Computed values

- Si(100)-(2×1), with one H on each dimer atom, reaction Si-H* + Hf(NEt2)4 → Si-Hf(NEt2)3* + HNEt2 (ligand exchange on a hydrogen-ended surface), 1.18 nm² cell: HSE06-D3(BJ)//r2SCAN+rVV10 (remark: not checked against measurements; a lower path may exist; crowded by its periodic images) activation barrier (from the adsorbed state) 0.65 eV, transition-state energy (relative to the separated reactants) -0.47 eV, reverse barrier (from the adsorbed products) 0.34 eV
- otherwise clean Si(001)-2×1 with one Ge atom in the nearest like top site not bonded to the site, reaction H* + H* → H2(g) (recombinative desorption) at the two atoms of one dimer (Si-H and Si-H), 2.36 nm² surface cell: RPBE//r2SCAN+rVV10 (remark: r2SCAN+rVV10 missed its lab check on barriers) activation barrier 2.31 eV, reverse barrier (from the adsorbed products) 0.65 eV
- amorphous SiO2 with 4.1×10¹⁴ F atoms/cm², ligand transfer F* + Hacac → acac* + HF, which hands acac to a top Si atom (originally bonded to 3 O and 1 F), 1.45 nm² surface cell: ωB97M-V//r2SCAN+rVV10 (remark: r2SCAN+rVV10 missed its lab check on barriers; a higher saddle may lie on the way; one patch of a glass that a learned potential made) activation barrier (from the adsorbed state) 1.07 eV, transition-state energy (relative to the separated reactants) 0.38 eV, reverse barrier (from the adsorbed products) 0.24 eV, overall barrier (largest rise from any state to a later one, desorption included) 1.07 eV
- a-Si3N4 with 4.3 NH2/nm² and 4.3 NH/nm², reaction WF6 → WF5* + F* (opening one of the surface's Si-N bonds), 1.16 nm² supercell: optB88-vdW//r2SCAN+rVV10 (remark: r2SCAN+rVV10 missed its lab check on barriers; a higher saddle may lie on the way; an unconfirmed saddle; its edge-sharing tetrahedra may be unusually reactive; one patch of a glass that a learned potential made; the adsorbed molecule has a nearly broken bond; the slab has a lower form) activation barrier (from the adsorbed state) 0.74 eV
- a-HfO2 (6.7 OH/nm²), reaction O-H* + APTES → O-Si(OEt)2(C3H8N)* + EtOH (APTES = (3-aminopropyl)triethoxysilane), 1.19 nm² supercell: r2SCAN+rVV10 (remark: this method missed its lab check on barriers; one patch of a glass that a learned potential made) activation barrier (from the adsorbed state) 0.99 eV, transition-state energy (relative to the separated reactants) -1.10 eV